First-principles data

| compound | symmetry | method | cell volume per atom [Å³/atom] |
|---|---|---|---|
| MgGeIn2O5 | P3m1 | rev-vdW-DF2 | 13 |